First-principles data

The complex formed by a monovacancy and F at an interstitial site (V_Ge–F_i) in Ge-I (at the measured lattice, charge -1, spin 1, about Cs symmetry, nucleus: Ge with 4 Ge at 2.45 to 2.50 Å, 2.5 Å from the atom with the most spin, mean of 2 alike) was studied in HSE06 (remark: the ground state is unsure; probably depends on the cell's size; the isotropic part lacks core polarization), where its principal ⁷³Ge hyperfine value (smallest in size) equals -7.91 MHz, its principal ⁷³Ge hyperfine value (middle in size) equals -8.42 MHz and its principal ⁷³Ge hyperfine value (largest in size) equals -10.8 MHz.
The complex formed by Sn at the Ge position and H at an interstitial site (Sn_Ge–H_i) in zinc-blende Si0.5Ge0.5 (an ordered alloy, charge 0, spin 1/2, about C3v symmetry, nucleus: Ge with 4 Si at 2.40 Å, 4.04 Å from the atom with the most spin, mean of 3 alike) was studied in HSE06 (remark: this charge is never the stable one; sensitive to the k-mesh; rough, as it's sensitive to the k-mesh; the isotropic part lacks core polarization), where its principal ⁷³Ge hyperfine value (smallest in size) equals -2.48 MHz, its principal ⁷³Ge hyperfine value (middle in size) equals -2.68 MHz and its principal ⁷³Ge hyperfine value (largest in size) equals -7.28 MHz.
The complex formed by Hf at the Ge position and Hf at the Ge position (HfGe–HfGe) in alpha-quartz GeO2 (charge +1, spin 1/2, about C1 symmetry, nucleus: Ge with 4 O at 1.73 to 1.74 Å, 3.36 Å from the atom with the most spin) was studied in HSE06 (remark: a lower, rearranged state exists; the isotropic part lacks core polarization), where its principal ⁷³Ge hyperfine value (smallest in size) equals 0.51 MHz, its principal ⁷³Ge hyperfine value (middle in size) equals 0.70 MHz and its principal ⁷³Ge hyperfine value (largest in size) equals 0.73 MHz.
The complex formed by Ge at the La position and Si at the La position (GeLa–SiLa) in hexagonal La2O3 (charge +1, spin 1/2, about C1 symmetry, nucleus: Ge with 3 O at 1.80 to 1.87 Å, part of the defect and with the most spin) was studied in HSE06 (remark: this charge is never the stable one; the isotropic part lacks core polarization), where its principal ⁷³Ge hyperfine value (smallest in size) equals -592 MHz, its principal ⁷³Ge hyperfine value (middle in size) equals -593 MHz and its principal ⁷³Ge hyperfine value (largest in size) equals -651 MHz.